Simulation summary

the gas-phase ion-pair formation e⁻ + SiOBr → SiO⁺ + Br⁻ + e⁻
functional: ωB97M-V//ωB97X-D3(BJ)
remark: not checked against measurements
E_th (thermochemical, 0 K): 9.31 eV

gas-phase electron-impact dissociative ionization NiOI + e⁻ → I⁺ + NiO + 2e⁻
functional: PBE0-D3(BJ)//ωB97X-D3(BJ)
remark: not checked against measurements; includes a large, rough spin-orbit shift
E_th (thermochemical, 0 K): 12.85 eV